Relaxed structures from a DFT study of these cases:
- Mg on Ga's site with added H near the interface of Al2O3 on GaN(0001)
- Mg on Ga's site near the interface of Al2O3 on GaN(0001)

They can include metastable forms and reference structures, such as a clean host or a free molecule. Learned potentials proposed many of the starting structures, and made any amorphous part.

A periodic cell (Al52Ga74H5MgN75O79), relaxed in r2SCAN:
286
Lattice="11.4785 0 0 -0.4415 11.47 0 -0.3313 -0.3754 23.6772" pbc="T T T"
N 7.86 5.498 0.033
N 0.791 10.089 0.029
N 8.737 2.458 0.102
N 2.524 4.008 0.075
N 10.951 4.788 0.113
N 6.962 8.554 0.144
N 6.538 0.174 0.221
N 0.333 1.69 0.178
N 4.749 6.264 0.159
N 1.683 7.062 0.239
N 3.904 9.367 0.186
N 10.043 7.833 0.283
N 9.151 10.89 0.277
Ga 5.16 1.485 0.663
Ga 2.154 2.197 0.69
Ga 7.354 3.739 0.668
Ga 4.311 4.469 0.745
Ga 2.541 10.627 0.736
Ga 8.297 0.735 0.843
Ga 10.471 3.012 0.759
Ga 1.22 5.243 0.792
Ga 9.575 6.004 0.795
Ga 6.555 6.75 0.765
Ga 3.481 7.57 0.804
Ga 0.34 8.355 0.82
Ga 5.671 9.83 0.817
Ga 10.962 11.341 0.785
Ga 8.683 9.084 0.877
N 5.187 1.444 2.654
N 2.108 2.207 2.657
N 10.499 2.975 2.709
N 7.395 3.73 2.668
N 4.307 4.49 2.707
N 1.226 5.263 2.733
N 9.611 6.014 2.743
N 6.53 6.787 2.725
N 3.438 7.557 2.74
N 2.536 10.622 2.706
N 10.948 11.38 2.726
N 8.283 0.695 2.769
N 0.352 8.326 2.754
N 8.722 9.092 2.797
N 5.653 9.857 2.754
Ga 3.431 0.948 3.316
Ga 0.351 1.703 3.347
Ga 5.641 3.218 3.325
Ga 3.875 9.348 3.344
Ga 6.506 0.187 3.363
Ga 8.726 2.486 3.364
Ga 2.547 3.979 3.352
Ga 10.94 4.751 3.38
Ga 7.841 5.499 3.354
Ga 4.764 6.272 3.351
Ga 1.673 7.042 3.381
Ga 10.056 7.801 3.38
Ga 6.959 8.567 3.398
Ga 0.777 10.108 3.38
Ga 9.173 10.886 3.388
N 6.509 0.179 5.318
N 3.421 0.943 5.279
N 0.348 1.703 5.298
N 8.74 2.468 5.32
N 5.644 3.224 5.288
N 2.542 3.982 5.312
N 10.942 4.751 5.332
N 7.849 5.514 5.306
N 4.763 6.287 5.306
N 1.67 7.034 5.323
N 10.056 7.803 5.322
N 6.969 8.583 5.341
N 3.869 9.345 5.3
N 0.751 10.097 5.331
N 9.173 10.882 5.329
Ga 2.511 10.616 5.827
Ga 5.185 1.456 5.94
Ga 7.411 3.737 5.948
Ga 4.315 4.498 5.922
Ga 6.535 6.79 5.948
Ga 3.43 7.557 5.941
Ga 5.641 9.857 5.949
Ga 11.369 -0.063 5.995
Ga 8.286 0.68 5.962
Ga 2.098 2.203 5.965
Ga 10.508 2.967 5.976
Ga 1.225 5.258 5.983
Ga 9.611 6.025 5.965
Ga 0.337 8.294 5.993
Ga 8.754 9.092 5.969
H 3.718 10.989 7.518
N 2.782 10.699 7.823
N -0.096 -0.033 7.91
N 8.285 0.67 7.913
N 5.173 1.453 7.901
N 2.084 2.218 7.931
N 10.511 2.973 7.935
N 7.42 3.741 7.897
N 4.318 4.5 7.868
N 9.605 6.024 7.912
N 6.548 6.812 7.892
N 3.43 7.539 7.895
N 0.36 8.255 7.906
N 8.785 9.095 7.916
N 5.641 9.867 7.909
N 1.221 5.245 7.953
Ga 8.741 2.452 8.538
Ga 5.653 3.24 8.505
Ga 2.569 3.993 8.548
Ga 4.784 6.277 8.49
Ga 7.013 8.612 8.512
Ga 6.526 0.201 8.569
Ga 0.326 1.678 8.626
Ga 10.903 4.757 8.577
Ga 7.854 5.529 8.557
Ga 1.661 7.043 8.572
Ga 10.101 7.792 8.575
Ga 3.93 9.242 8.606
Mg 0.83 10.099 8.591
Ga 9.225 10.892 8.566
Ga 3.415 1.061 8.662
N 5.643 3.253 10.43
N 4.792 6.317 10.412
N 7.008 8.662 10.444
N 6.497 0.244 10.511
N 8.746 2.451 10.478
N 2.608 3.974 10.511
N 7.825 5.532 10.519
N 10.089 7.754 10.537
N 3.869 9.362 10.511
N 9.237 10.889 10.519
N 3.405 0.933 10.577
N 0.355 1.643 10.631
N 10.881 4.744 10.554
N 1.707 7.022 10.562
N 0.838 10.016 10.641
Ga 1.227 5.217 11.008
Ga 10.481 2.929 11.142
Ga 7.404 3.721 11.053
Ga 4.386 4.554 11.072
Ga 6.525 6.867 11.07
Ga 3.49 7.565 11.108
Ga 8.799 9.112 11.084
Ga 5.66 9.915 11.072
Ga 8.303 0.664 11.176
Ga 5.171 1.523 11.186
Ga 2.117 2.224 11.235
Ga 2.538 10.603 11.246
Ga 9.548 6.028 11.271
Ga 0.362 8.256 11.257
Ga -0.481 11.26 11.301
H 8.322 0.615 12.709
O 1.103 5.04 12.841
O 6.595 7.383 12.834
O 4.822 1.942 12.948
O 7.325 3.382 12.88
O 4.776 4.779 12.914
O 3.885 7.493 12.904
O 9.085 8.974 12.92
O 5.358 9.98 12.885
O 1.835 2.472 13.073
O 10.394 3.011 13.082
O 9.039 6.136 13.132
O -0.257 10.745 13.126
O 2.583 10.859 13.128
O 0.23 7.869 13.179
Al 5.61 3.319 13.745
Al 8.155 7.682 13.66
Al 0.496 3.61 13.8
Al 5.307 8.36 13.813
Al 8.731 2.905 13.886
Al 4.023 6.049 13.935
Al 0.836 6.391 13.941
Al 4.197 10.871 13.94
Al 10.58 9.224 14.067
Al 1.137 11.171 14.323
Al 2.818 2.436 14.571
O 8.644 1.334 14.753
O -0.297 5.243 14.825
O 2.421 6.202 14.774
Al 9.335 5.738 14.912
O 6.971 8.615 14.857
O 5.518 0.47 15.019
O 4.108 3.631 15.001
O 4.263 9.404 14.978
O 5.09 6.843 15.066
O 9.645 7.624 15.106
O 0.408 0.811 15.183
O 6.64 2.983 15.234
O 8.979 4.015 15.191
O 0.722 9.657 15.247
O 9.441 10.246 15.227
O 3.013 0.788 15.262
Al 10.138 0.504 15.368
O 1.332 3.181 15.385
Al 7.011 1.177 15.592
O 7.531 5.938 15.657
Al 7.958 9.64 15.949
Al 6.505 7.314 16.131
Al 7.462 4.222 16.296
Al 4.482 0.849 16.504
Al 2.409 6.493 16.522
Al 0.607 1.975 16.647
Al -0.166 5.049 16.627
O 7.242 11.094 16.558
Al 4.348 3.979 16.734
Al 4.066 9.156 16.667
O 10.31 1.426 16.856
O 0.742 6.469 16.927
O 2.575 8.221 16.855
Al 0.98 9.133 16.899
O 9.728 5.825 16.968
Al 9.625 7.611 17.017
O 7.972 8.271 17.09
O 6.135 1.444 17.209
O 3.81 2.386 17.286
O 5.924 4.535 17.378
O 3.234 5.226 17.426
O 5.325 8.052 17.351
O 10.775 8.901 17.439
O -0.046 3.544 17.521
O 3.966 10.755 17.458
O 8.497 3.82 17.781
Al 9.557 2.462 18.034
Al 7.137 0.373 18.079
O 1.497 1.403 18.128
O 1.559 9.871 18.485
Al 9.058 5.364 18.699
O 8.481 1.193 18.766
Al 3.294 2.331 18.974
O 9.698 7.231 19.009
Al 5.068 7.68 19.066
Al 10.261 9.299 19.12
Al 1.521 -0.011 19.216
Al 5.891 4.644 19.206
O 5.897 10.798 19.25
O 2.124 3.685 19.348
O 8.672 10.124 19.349
O -0.638 11.018 19.314
Al 0.301 3.466 19.393
Al 2.923 5.325 19.376
O 4.645 6.016 19.434
O 3.744 8.816 19.424
Al 4.082 10.658 19.356
O 10.554 2.194 19.516
O 10.699 4.96 19.465
O 1.674 6.649 19.467
O 3.391 0.613 19.601
Al 9.851 0.499 19.677
O 4.802 3.278 19.673
O 7.533 5.215 19.708
Al 1.941 8.452 19.652
Al -0.194 6.67 19.815
O 6.496 8.095 19.936
Al 7.104 9.691 19.862
O 0.114 8.509 20.081
O 1.574 -0.272 21.14
O 6.725 2.085 21.339
O 0.532 3.62 21.313
O 3.039 5.138 21.303
O 3.974 10.627 21.323
O 9.314 0.628 21.411
O 5.804 4.772 21.527
O 2.038 8.658 21.472
O 3.399 2.29 21.55
Al 5.235 2.941 21.553
O 8.957 3.858 21.577
Al 7.6 5.133 21.648
O 10.787 6.324 21.559
O 7.232 9.761 21.633
Al 3.162 0.462 21.674
O 8.019 6.922 21.723
O 4.826 7.647 21.741
O 10.018 9.265 21.733
Al 0.47 9.595 21.759
Al 8.342 2.133 21.89
Al 2.23 3.646 21.866
Al 10.603 4.523 21.906
Al 6.628 8.07 21.884
Al 4.476 5.898 21.973
Al 3.663 9.009 22.009
Al 9.626 7.528 22.136
Al 8.756 10.478 22.138
H -0.02 1.296 22.834
H 6.242 -0.231 22.878
H 1.347 6.71 22.896
N 3.09 0.512 23.648
N 5.258 2.867 23.643

A periodic cell (Al52Ga74H5MgN75O79), relaxed in r2SCAN:
286
Lattice="11.4785 0 0 -0.4415 11.47 0 -0.3313 -0.3754 23.6772" pbc="T T T"
N 7.858 5.5 0.033
N 0.791 10.09 0.031
N 8.736 2.461 0.1
N 2.524 4.009 0.07
N 10.951 4.79 0.111
N 6.958 8.555 0.144
N 6.535 0.174 0.221
N 0.333 1.69 0.181
N 4.747 6.266 0.165
N 1.683 7.064 0.243
N 3.903 9.367 0.186
N 10.043 7.834 0.286
N 9.151 10.891 0.28
Ga 5.157 1.486 0.666
Ga 2.159 2.198 0.687
Ga 7.351 3.741 0.667
Ga 4.309 4.471 0.745
Ga 2.543 10.629 0.738
Ga 8.293 0.737 0.836
Ga 10.47 3.015 0.753
Ga 1.221 5.245 0.791
Ga 9.574 6.005 0.794
Ga 6.553 6.751 0.768
Ga 3.48 7.574 0.813
Ga 0.341 8.358 0.825
Ga 5.667 9.83 0.821
Ga 10.965 11.339 0.788
Ga 8.68 9.082 0.874
N 5.183 1.444 2.656
N 2.116 2.208 2.655
N 10.496 2.982 2.703
N 7.392 3.731 2.667
N 4.307 4.492 2.707
N 1.227 5.265 2.732
N 9.609 6.016 2.742
N 6.528 6.788 2.726
N 3.437 7.564 2.747
N 2.539 10.624 2.702
N 10.951 11.379 2.734
N 8.279 0.699 2.762
N 0.354 8.331 2.758
N 8.718 9.088 2.793
N 5.648 9.858 2.757
Ga 3.43 0.939 3.334
Ga 0.355 1.717 3.323
Ga 5.638 3.216 3.328
Ga 6.502 0.189 3.362
Ga 8.725 2.489 3.358
Ga 2.549 3.98 3.352
Ga 10.941 4.756 3.377
Ga 7.838 5.5 3.354
Ga 4.761 6.275 3.354
Ga 1.674 7.044 3.386
Ga 10.057 7.803 3.378
Ga 6.953 8.568 3.399
Ga 3.868 9.357 3.366
Ga 0.797 10.109 3.394
Ga 9.163 10.883 3.36
N 6.515 0.182 5.313
N 3.422 0.938 5.291
N 0.348 1.723 5.277
N 8.742 2.469 5.317
N 5.643 3.221 5.288
N 2.543 3.982 5.311
N 10.944 4.756 5.33
N 7.847 5.512 5.305
N 4.76 6.288 5.307
N 1.669 7.038 5.328
N 10.057 7.803 5.321
N 6.966 8.584 5.341
N 3.867 9.353 5.314
N 0.771 10.109 5.343
N 9.154 10.874 5.309
Ga 11.348 -0.055 5.847
Ga 5.182 1.446 5.948
Ga 7.405 3.735 5.946
Ga 4.317 4.498 5.922
Ga 6.531 6.79 5.946
Ga 3.431 7.565 5.949
Ga 8.283 0.683 5.951
Ga 2.108 2.203 5.964
Ga 10.507 2.977 5.966
Ga 1.229 5.259 5.983
Ga 9.608 6.024 5.961
Ga 0.339 8.304 5.994
Ga 8.748 9.081 5.958
Ga 5.634 9.866 5.954
Ga 2.55 10.628 5.978
H 0.506 11.319 7.733
N -0.058 0.032 7.842
N 8.343 0.652 7.908
N 5.196 1.447 7.895
N 2.108 2.188 7.933
N 10.509 2.981 7.93
N 7.417 3.725 7.896
N 4.325 4.508 7.867
N 9.588 6 7.91
N 6.551 6.81 7.891
N 3.431 7.57 7.9
N 0.325 8.177 7.905
N 8.794 9.082 7.911
N 5.655 9.875 7.9
N 2.559 10.644 7.902
N 1.231 5.215 7.954
Ga 6.535 0.195 8.547
Ga 8.743 2.45 8.54
Ga 5.642 3.228 8.503
Ga 2.593 3.963 8.545
Ga 4.776 6.301 8.487
Ga 6.996 8.61 8.51
Ga 3.873 9.375 8.528
Ga 3.441 0.909 8.59
Ga 10.905 4.764 8.579
Ga 7.839 5.512 8.557
Ga 1.68 7.008 8.565
Ga 10.078 7.749 8.585
Ga 9.218 10.844 8.579
Ga 0.348 1.778 8.657
Mg 0.894 9.854 8.775
N 5.642 3.248 10.428
N 4.795 6.317 10.41
N 7.013 8.663 10.442
N 6.513 0.243 10.493
N 8.752 2.445 10.477
N 2.614 3.964 10.51
N 7.822 5.523 10.521
N 10.084 7.737 10.547
N 3.866 9.374 10.479
N 9.262 10.879 10.508
N 3.412 0.912 10.552
N 0.358 1.638 10.634
N 10.885 4.738 10.555
N 1.707 7.015 10.564
N 0.822 9.985 10.748
Ga 1.236 5.206 11.009
Ga 7.4 3.71 11.052
Ga 4.391 4.553 11.068
Ga 6.526 6.866 11.069
Ga 3.499 7.583 11.079
Ga 8.801 9.1 11.09
Ga 5.649 9.916 11.05
Ga 8.306 0.657 11.166
Ga 5.165 1.511 11.163
Ga 2.145 2.205 11.222
Ga 10.48 2.928 11.155
Ga 9.541 6.011 11.278
Ga 0.352 8.215 11.309
Ga 2.553 10.601 11.259
Ga -0.48 11.259 11.342
H 8.364 0.58 12.698
O 1.1 5.031 12.842
O 6.605 7.389 12.832
O 4.827 1.922 12.937
O 7.327 3.366 12.875
O 4.778 4.772 12.915
O 3.898 7.507 12.884
O 9.094 8.978 12.925
O 5.359 9.993 12.87
O 1.838 2.456 13.061
O 10.395 3.003 13.088
O 9.042 6.133 13.138
O 2.581 10.858 13.14
O 0.225 7.853 13.208
O -0.277 10.769 13.166
Al 5.608 3.303 13.742
Al 8.162 7.684 13.665
Al 0.504 3.597 13.798
Al 5.314 8.376 13.802
Al 8.727 2.902 13.894
Al 4.037 6.066 13.913
Al 4.203 10.887 13.934
Al 0.842 6.375 13.956
Al 10.579 9.226 14.094
Al 1.143 11.165 14.345
Al 2.822 2.42 14.561
O 8.648 1.326 14.751
O -0.293 5.232 14.831
O 2.44 6.195 14.76
Al 9.339 5.736 14.918
O 6.976 8.622 14.856
O 5.523 0.477 15.022
O 4.119 3.599 15
O 4.277 9.417 14.972
O 5.094 6.853 15.058
O 9.639 7.626 15.11
O 0.422 0.802 15.219
O 6.651 2.98 15.227
O 8.976 4.017 15.192
O 9.442 10.249 15.248
O 3.021 0.779 15.267
O 0.718 9.641 15.252
Al 10.148 0.509 15.376
O 1.344 3.172 15.374
Al 7.017 1.177 15.596
O 7.533 5.942 15.664
Al 7.954 9.645 15.956
Al 6.505 7.319 16.127
Al 7.458 4.224 16.293
Al 4.485 0.853 16.507
Al 2.431 6.502 16.505
Al -0.151 5.074 16.634
O 7.237 11.096 16.566
Al 0.615 1.991 16.657
Al 4.341 3.97 16.73
Al 4.078 9.167 16.66
O 10.306 1.463 16.848
O 2.596 8.225 16.847
O 0.75 6.517 16.878
Al 0.979 9.097 16.899
O 9.737 5.83 16.972
Al 9.617 7.615 17.022
O 7.966 8.275 17.094
O 6.138 1.453 17.212
O 3.806 2.383 17.295
O 5.329 8.057 17.349
O 5.918 4.53 17.371
O 3.225 5.222 17.417
O 10.769 8.899 17.443
O -0.003 3.572 17.523
O 3.975 10.759 17.461
O 8.494 3.829 17.781
Al 9.534 2.462 18.041
Al 7.129 0.374 18.084
O 1.494 1.413 18.144
O 1.555 9.861 18.48
Al 9.057 5.369 18.703
O 8.476 1.19 18.771
Al 3.294 2.33 18.983
O 9.692 7.23 19.015
Al 5.068 7.681 19.063
Al 10.262 9.304 19.122
Al 1.524 -0.016 19.213
Al 5.888 4.644 19.199
O 5.896 10.797 19.256
O -0.638 11.023 19.31
Al 0.304 3.469 19.389
O 2.131 3.688 19.36
Al 2.921 5.33 19.374
O 4.643 6.016 19.422
O 3.743 8.815 19.426
O 8.673 10.126 19.353
Al 4.083 10.655 19.36
O 10.547 2.203 19.508
O 10.698 4.963 19.467
O 1.665 6.649 19.454
O 3.391 0.607 19.602
Al 9.853 0.502 19.68
O 4.806 3.277 19.674
O 7.528 5.217 19.707
Al 1.94 8.451 19.653
Al -0.2 6.673 19.823
O 6.495 8.096 19.937
Al 7.105 9.691 19.865
O 0.111 8.51 20.084
O 1.574 -0.277 21.138
O 6.725 2.086 21.338
O 0.529 3.619 21.312
O 3.036 5.147 21.302
O 3.973 10.624 21.325
O 9.317 0.631 21.412
O 3.397 2.29 21.544
O 5.8 4.776 21.531
O 2.036 8.652 21.473
Al 5.235 2.943 21.552
O 8.954 3.861 21.575
Al 7.596 5.135 21.649
O 10.786 6.326 21.563
O 7.233 9.762 21.635
Al 3.161 0.46 21.673
O 8.018 6.924 21.724
O 4.825 7.645 21.741
O 10.018 9.267 21.736
Al 0.47 9.593 21.762
Al 8.341 2.136 21.89
Al 2.229 3.649 21.858
Al 10.602 4.524 21.904
Al 6.626 8.071 21.885
Al 4.473 5.9 21.981
Al 3.661 9.006 22.01
Al 9.625 7.53 22.138
Al 8.757 10.48 22.14
H -0.02 1.292 22.837
H 6.236 -0.232 22.877
H 1.35 6.716 22.9
N 3.09 0.512 23.644
N 5.256 2.867 23.643

A periodic cell (Al52Ga74H5MgN75O79), relaxed in r2SCAN:
286
Lattice="11.4785 0 0 -0.4415 11.47 0 -0.3313 -0.3754 23.6772" pbc="T T T"
N 7.864 5.501 0.034
N 0.796 10.09 0.031
N 8.742 2.461 0.104
N 2.528 4.012 0.069
N 10.955 4.79 0.116
N 6.968 8.554 0.143
N 6.545 0.177 0.216
N 0.336 1.691 0.179
N 4.753 6.266 0.163
N 1.686 7.065 0.242
N 3.909 9.367 0.185
N 10.049 7.835 0.288
N 9.157 10.892 0.279
Ga 5.166 1.488 0.658
Ga 2.158 2.201 0.685
Ga 7.357 3.742 0.668
Ga 4.314 4.47 0.744
Ga 2.547 10.63 0.735
Ga 8.303 0.737 0.843
Ga 10.476 3.014 0.761
Ga 1.225 5.247 0.793
Ga 9.579 6.007 0.798
Ga 6.559 6.752 0.767
Ga 3.484 7.571 0.806
Ga 0.346 8.36 0.828
Ga 5.679 9.832 0.811
Ga 10.969 11.341 0.789
Ga 8.688 9.086 0.879
N 5.196 1.449 2.646
N 2.112 2.213 2.653
N 10.504 2.98 2.711
N 7.4 3.734 2.668
N 4.311 4.492 2.707
N 1.231 5.27 2.734
N 9.617 6.02 2.747
N 6.535 6.79 2.726
N 3.442 7.559 2.74
N 5.665 9.86 2.745
N 2.548 10.627 2.703
N 10.958 11.381 2.731
N 8.292 0.699 2.769
N 0.36 8.336 2.762
N 8.731 9.094 2.799
Ga 3.439 0.956 3.304
Ga 0.355 1.706 3.346
Ga 5.646 3.22 3.325
Ga 3.888 9.35 3.335
Ga 6.513 0.19 3.356
Ga 8.731 2.491 3.363
Ga 2.55 3.983 3.353
Ga 10.946 4.755 3.382
Ga 7.846 5.503 3.356
Ga 4.769 6.274 3.351
Ga 1.678 7.048 3.388
Ga 10.065 7.807 3.386
Ga 6.967 8.57 3.398
Ga 0.795 10.117 3.395
Ga 9.182 10.889 3.389
N 6.518 0.184 5.307
N 3.436 0.97 5.263
N 0.348 1.706 5.298
N 8.743 2.474 5.319
N 5.648 3.226 5.288
N 2.541 3.988 5.313
N 10.948 4.757 5.335
N 7.854 5.517 5.307
N 4.767 6.287 5.306
N 1.674 7.046 5.333
N 10.072 7.812 5.332
N 6.981 8.584 5.34
N 3.9 9.342 5.282
N 0.802 10.12 5.346
N 9.184 10.884 5.331
Ga 2.601 10.654 5.83
Ga 5.192 1.452 5.939
Ga 7.41 3.74 5.948
Ga 4.316 4.498 5.92
Ga 6.538 6.794 5.947
Ga 3.441 7.564 5.941
Ga 5.656 9.866 5.945
Ga 11.386 -0.065 5.995
Ga 8.291 0.685 5.953
Ga 2.097 2.207 5.96
Ga 10.511 2.971 5.976
Ga 1.228 5.267 5.988
Ga 9.616 6.03 5.963
Ga 0.352 8.321 5.998
Ga 8.76 9.096 5.971
H 1.953 9.847 7.742
N 2.664 10.579 7.811
N 11.305 -0.002 7.907
N 8.252 0.689 7.905
N 5.131 1.422 7.89
N 2.077 2.184 7.926
N 10.501 2.984 7.936
N 7.394 3.733 7.897
N 4.307 4.498 7.865
N 9.594 6.016 7.912
N 6.542 6.808 7.892
N 3.436 7.567 7.896
N 0.356 8.278 7.926
N 8.784 9.095 7.923
N 5.679 9.871 7.894
N 1.223 5.25 7.96
Ga 8.728 2.46 8.536
Ga 5.62 3.216 8.5
Ga 2.564 3.967 8.542
Ga 4.772 6.282 8.486
Ga 7.012 8.602 8.516
Ga 6.496 0.202 8.553
Ga 3.382 0.933 8.594
Ga 0.309 1.686 8.626
Ga 10.902 4.761 8.579
Ga 7.836 5.518 8.557
Ga 1.671 7.056 8.582
Ga 10.081 7.771 8.578
Ga 3.967 9.312 8.557
Ga 9.153 10.914 8.566
Mg 0.478 10.091 8.811
N 5.625 3.24 10.425
N 4.783 6.311 10.41
N 6.997 8.658 10.448
N 6.482 0.242 10.498
N 3.383 0.899 10.536
N 8.735 2.448 10.475
N 2.597 3.96 10.505
N 7.812 5.524 10.52
N 10.077 7.747 10.543
N 3.862 9.369 10.483
N 9.221 10.886 10.528
N 0.335 1.633 10.635
N 10.874 4.743 10.556
N 1.699 7.02 10.572
N 0.792 10.004 10.757
Ga 7.386 3.71 11.048
Ga 1.224 5.208 11.008
Ga 10.468 2.929 11.143
Ga 4.373 4.547 11.066
Ga 6.513 6.862 11.072
Ga 3.489 7.576 11.088
Ga 8.785 9.106 11.093
Ga 5.645 9.915 11.067
Ga 8.277 0.666 11.175
Ga 5.139 1.508 11.163
Ga 2.111 2.201 11.21
Ga 2.528 10.588 11.247
Ga 9.533 6.017 11.274
Ga 0.344 8.224 11.305
Ga -0.521 11.277 11.377
H 8.296 0.613 12.709
O 1.098 5.027 12.842
O 6.591 7.385 12.836
O 4.794 1.927 12.935
O 7.313 3.365 12.873
O 4.769 4.771 12.911
O 3.889 7.505 12.889
O 9.083 8.973 12.929
O 5.347 9.992 12.88
O 1.83 2.447 13.053
O 10.388 3.001 13.084
O 9.035 6.134 13.136
O 2.568 10.848 13.13
O 0.218 7.851 13.205
O -0.297 10.766 13.185
Al 5.6 3.3 13.74
Al 8.15 7.679 13.665
Al 0.5 3.591 13.793
Al 5.304 8.376 13.809
Al 8.721 2.898 13.889
Al 4.031 6.061 13.915
Al 4.185 10.888 13.941
Al 0.838 6.373 13.953
Al 10.567 9.214 14.101
Al 1.137 11.153 14.348
Al 2.828 2.409 14.542
O 8.651 1.325 14.755
O -0.296 5.231 14.832
O 2.434 6.193 14.761
Al 9.337 5.735 14.915
O 6.968 8.619 14.859
O 5.526 0.476 15.017
O 4.116 3.596 14.997
O 4.265 9.416 14.977
O 5.086 6.85 15.062
O 9.638 7.625 15.111
O 0.429 0.791 15.232
O 6.648 2.976 15.223
O 8.97 4.016 15.186
O 3.031 0.766 15.252
O 0.718 9.628 15.253
O 9.438 10.246 15.255
Al 10.151 0.505 15.38
O 1.349 3.161 15.364
Al 7.019 1.174 15.594
O 7.53 5.941 15.66
Al 7.949 9.642 15.958
Al 6.5 7.316 16.13
Al 7.455 4.222 16.288
Al 4.489 0.851 16.505
Al 2.429 6.501 16.506
Al -0.152 5.078 16.635
O 7.232 11.093 16.567
Al 0.619 1.993 16.656
Al 4.337 3.967 16.727
Al 4.075 9.166 16.666
O 10.308 1.469 16.847
O 0.747 6.524 16.878
O 2.597 8.221 16.855
Al 0.977 9.087 16.901
O 9.734 5.829 16.971
Al 9.614 7.614 17.025
O 7.962 8.271 17.095
O 6.139 1.453 17.21
O 3.805 2.378 17.291
O 5.915 4.528 17.367
O 3.222 5.218 17.416
O 5.328 8.057 17.351
O 10.766 8.899 17.445
O 0.01 3.577 17.519
O 3.976 10.76 17.463
O 8.493 3.828 17.777
Al 9.529 2.459 18.041
Al 7.127 0.373 18.084
O 1.497 1.414 18.147
O 1.555 9.859 18.48
Al 9.057 5.367 18.702
O 8.476 1.186 18.77
Al 3.292 2.327 18.98
O 9.692 7.228 19.015
Al 5.07 7.68 19.065
Al 10.264 9.304 19.124
Al 1.526 -0.018 19.213
Al 5.889 4.641 19.196
O 5.897 10.796 19.258
O -0.636 11.024 19.311
Al 0.306 3.469 19.387
O 2.133 3.687 19.363
Al 2.923 5.328 19.374
O 4.644 6.015 19.42
O 3.745 8.814 19.428
O 8.675 10.126 19.354
Al 4.084 10.655 19.362
O 10.546 2.205 19.504
O 10.699 4.963 19.463
O 1.667 6.647 19.454
O 3.392 0.606 19.603
Al 9.854 0.502 19.68
O 4.808 3.275 19.672
O 7.529 5.214 19.705
Al 1.941 8.45 19.654
Al -0.2 6.671 19.822
O 6.498 8.095 19.936
Al 7.108 9.69 19.865
O 0.113 8.508 20.084
O 1.577 -0.278 21.139
O 6.73 2.085 21.339
O 0.531 3.618 21.311
O 3.04 5.147 21.302
O 3.975 10.624 21.326
O 9.32 0.631 21.413
O 3.401 2.29 21.546
O 5.804 4.775 21.53
O 2.039 8.651 21.473
Al 5.239 2.943 21.551
O 8.958 3.86 21.577
Al 7.601 5.134 21.648
O 10.789 6.323 21.563
O 7.237 9.761 21.634
Al 3.163 0.461 21.673
O 8.023 6.922 21.722
O 4.83 7.645 21.741
O 10.021 9.265 21.736
Al 0.473 9.593 21.763
Al 8.345 2.135 21.893
Al 2.232 3.649 21.856
Al 10.605 4.522 21.909
Al 6.633 8.069 21.884
Al 4.478 5.899 21.98
Al 3.665 9.005 22.008
Al 9.629 7.529 22.14
Al 8.76 10.48 22.14
H -0.02 1.295 22.835
H 6.252 -0.227 22.873
H 1.348 6.716 22.899
N 3.094 0.515 23.646
N 5.262 2.87 23.641
